Calculated properties

DFT-PBEsol gives LaScS2 [R-3m] an elastic constant C13 of 85.05 GPa, an elastic constant C33 of 139.3 GPa, an elastic constant C44 of 79.35 GPa, a ħω_p (directional average) of 5.479 eV, an in-plane Drude plasma frequency of 5.300 eV and a free-carrier plasma energy in the c direction of 5.820 eV.

HSE06+D3(BJ) gives TaZr2S6 [P-3m1] (on the lattice of TaZr2Se6) a computed electronic band gap of 0.00 eV.

r²SCAN+D4 gives CaHP [Pnma] (remark: without LO-TO splitting) a highest phonon wavenumber at q = 0 (without LO–TO splitting) of 2250 cm⁻¹.

DFT-PBEsol gives ordered Mg0.25Zn0.75Se0.25Te0.75 [Pmm2, No. 25] an enthalpy of formation of -0.58 eV per atom.